We ran r2SCAN on HfO₂ with the monoclinic P21/c crystal structure (lattice-matched to the polar phase's (101) plane under +2% biaxial strain, in its own preferred orientation by energy) (remark: not checked against measurements) and found that its shortest pseudocubic lattice parameter is 4.996 angstrom, its b_pc (a_pc ≤ b_pc ≤ c_pc) is 5.119 angstrom and its longest pseudocubic lattice constant is 5.130 angstrom.
We ran LDA on antipolar o-Hf₀.₅Zr₀.₅O₂ (Pbca) with 6.25% of cation sites occupied by Lu and 6.25% by Ta (unstressed, disorder represented by a single Hf₁₄Zr₁₄Lu₂Ta₂O₆₄ quasirandom cell) (remark: not checked against measurements) and found that its shortest pseudocubic lattice parameter is 4.969 angstrom, its b_pc (a_pc ≤ b_pc ≤ c_pc) is 5.019 angstrom and its longest pseudocubic lattice constant is 5.192 angstrom.
We ran HSE06 on t-Hf₀.₅Zr₀.₅O₂:Y (P42/nmc) with 18.8% Y on the cation sublattice and 4.69% charge-compensating V_O on the O sublattice (unstressed, disorder represented by a single Hf₁₃Zr₁₃Y₆O₆₁ quasirandom cell) (remark: not checked against measurements; the tetragonal cell is distorted, and is tetragonal only on average; nearer to cubic than to tetragonal) and found that its shortest pseudocubic lattice parameter is 5.129 angstrom, its b_pc (a_pc ≤ b_pc ≤ c_pc) is 5.139 angstrom and its longest pseudocubic lattice constant is 5.140 angstrom.
We ran PBEsol on Ca-doped monoclinic HfO₂ (P21/c) with Ca on 3.12% of cation sites and charge-compensating vacancies on 1.56% of O sites (epitaxially strained to the (001) plane of the polar phase at +3% biaxial strain, in its own lowest-energy orientation, single Hf₃₁CaO₆₃ SQS) (remark: not checked against measurements) and found that its shortest pseudocubic lattice parameter is 5.087 angstrom, its b_pc (a_pc ≤ b_pc ≤ c_pc) is 5.172 angstrom and its longest pseudocubic lattice constant is 5.389 angstrom.
We ran r2SCAN+rVV10 on the non-polar Pbcn phase of HfO₂ with 6.25% of the cations replaced by Te (unstressed, disorder represented by a single Hf₃₀Te₂O₆₄ quasirandom cell) (remark: not checked against measurements) and found that its shortest pseudocubic lattice parameter is 4.933 angstrom, its b_pc (a_pc ≤ b_pc ≤ c_pc) is 5.218 angstrom and its longest pseudocubic lattice constant is 5.704 angstrom.
We ran PBEsol on centrosymmetric orthorhombic Hf₀.₅Zr₀.₅O₂ (Pbcn) (epitaxially strained to the (001) plane of the polar phase at -3% biaxial strain, in its own lowest-energy orientation, single Hf₁₆Zr₁₆O₆₄ SQS) (remark: not checked against measurements) and found that its shortest pseudocubic lattice parameter is 4.883 angstrom, its b_pc (a_pc ≤ b_pc ≤ c_pc) is 5.085 angstrom and its longest pseudocubic lattice constant is 5.796 angstrom.
We ran r2SCAN on the polar Pca2₁ phase of ZrO₂ with 3.12 cat.% Mg and compensating vacancies on 1.56% of O sites (epitaxially strained to the (001) plane of the polar phase at +1% biaxial strain, in its own lowest-energy orientation, single Zr₃₁MgO₆₃ SQS) (remark: not checked against measurements) and found that its shortest pseudocubic lattice parameter is 5.048 angstrom, its b_pc (a_pc ≤ b_pc ≤ c_pc) is 5.121 angstrom and its longest pseudocubic lattice constant is 5.330 angstrom.
When polar orthorhombic (Pca21) Hf0.5Zr0.5O2 with Sc on 6.25% of the cation sites and compensating vacancies on 1.56% of the O sites (clamped to the polar phase's (001) plane at +3% biaxial strain, in its own lowest orientation, one quasi-random Hf15Zr15Sc2O63 cell) is calculated with r2SCAN+rVV10 (remark: not checked against measurements), the shortest pseudocubic lattice parameter is 4.950 angstrom, the b_pc (a_pc ≤ b_pc ≤ c_pc) is 5.191 angstrom and the longest pseudocubic lattice constant is 5.398 angstrom.
When polar orthorhombic (Pca21) ZrO2 with Y on 6.25% of the cation sites and compensating vacancies on 1.56% of the O sites (clamped to the polar phase's (111) plane at -3% biaxial strain, in its own lowest orientation, one quasi-random Zr30Y2O63 cell) is calculated with r2SCAN (remark: not checked against measurements), the shortest pseudocubic lattice parameter is 5.053 angstrom, the b_pc (a_pc ≤ b_pc ≤ c_pc) is 5.090 angstrom and the longest pseudocubic lattice constant is 5.222 angstrom.
When antipolar orthorhombic (Pbca) ZrO2 with Si on 6.25% of the cation sites (stress-free, one quasi-random Zr30Si2O64 cell) is calculated with r2SCAN (remark: not checked against measurements), the shortest pseudocubic lattice parameter is 5.029 angstrom, the b_pc (a_pc ≤ b_pc ≤ c_pc) is 5.095 angstrom and the longest pseudocubic lattice constant is 5.226 angstrom.
We ran PBEsol on monoclinic (P21/c) HfO2 with La on 12.5% of the cation sites and W on 6.25% of the cation sites (stress-free, one quasi-random Hf26La4W2O64 cell) (remark: not checked against measurements; the monoclinic phase is strongly distorted) and found that its shortest pseudocubic lattice parameter is 5.148 angstrom, its b_pc (a_pc ≤ b_pc ≤ c_pc) is 5.193 angstrom and its longest pseudocubic lattice constant is 5.447 angstrom.
We ran r2SCAN on Ba-doped monoclinic ZrO₂ (P21/c) with Ba on 6.25% of cation sites and charge-compensating vacancies on 3.12% of O sites (epitaxially strained to the (111) plane of the polar phase at +2% biaxial strain, in its own lowest-energy orientation, single Zr₃₀Ba₂O₆₂ SQS) (remark: not checked against measurements) and found that its shortest pseudocubic lattice parameter is 5.013 angstrom, its b_pc (a_pc ≤ b_pc ≤ c_pc) is 5.209 angstrom and its longest pseudocubic lattice constant is 5.377 angstrom.